## AlSc$_{2}$Y(110) in P4mm, no. 99, 11.7 Å thick film
PET-OMat-S (machine-learned potential) results
surface energy γ: 0.98 J/m^2

## ZnCd$_{3}$SSe$_{3}$ in P3m1, no. 156, substitutional Bi impurity at the Se site (site 2 of 3), 1 out of 12
r²SCAN results
a: 4.190 Å
lattice parameter c: 14.12 Å
average distance from the dopant site to its 4 nearest neighbors: 2.808 Å
atomic volume change ΔΩ/Ω$_{0}$: 1.478 %

## BiLa$_{4}$As$_{2}$Se in P2/m, no. 10, neutral As antisite on the Se site, 32-atom supercell
r2SCAN+D3(BJ) results
density of states N(E) averaged over approximately E$_{F}$ ± 0.4 eV: 0.275 states/eV per atom

## L12 trinickel silicide, substitutional Ru impurity at the Ni site, 1 out of 24
r²SCAN results
density of states N(E) averaged over approximately E$_{F}$ ± 0.4 eV: 0.689 states/eV per atom

## InRh$_{7}$ in Fm$\bar{3}$m, no. 225, neutral Rh vacancy (next to 2 In and 10 Rh), 32-atom supercell
r²SCAN results
density of states N(E) averaged over approximately E$_{F}$ ± 0.4 eV: 1.070 states/eV per atom

## Te$_{2}$As$_{2}$S in R$\bar{3}$m, no. 166, 2D sheet, 1L
r2SCAN+rVV10 results
hole effective mass (harmonic mean over directions): 0.359 m₀

## GaCo$_{3}$Ti$_{2}$(10$\bar{1}$0) in P$\bar{3}$m1, no. 164, 3.5 Å thick film
WC results
density of states N(E) averaged over approximately E$_{F}$ ± 0.2 eV: 1.031 states/eV per atom
spin polarisation near the Fermi level: -10.19 %
largest local spin magnetic moment μ$_{spin}$: 0.950 μB

## SnPb$_{4}$Se$_{5}$(100) in Immm, no. 71, 8.6 Å thick film
GGA-PBEsol results
surface energy γ: 0.34 J/m^2

## AgBaP(11$\bar{2}$0) in P6$_{3}$/mmc, no. 194, 11.1 Å thick film
r2SCAN+SOC results
electron affinity (EA): 2.90 eV

## NiAu4Ag in P4/mmm
HSE results
density of states N(E) averaged over approximately E$_{F}$ ± 0.2 eV: 0.282 states/eV per atom

## KRhF6 in R-3, (11-20) surface, 11.2 Å film
r²SCAN results
net spin moment: 0.25 μB per atom

## L12 Pt3In in Pm-3m, (111) surface, 6.9 Å film
PBEsol+SOC results
remark: doubtful: it includes the strain energy of another functional's geometry
surface energy γ: 1.57 J/m^2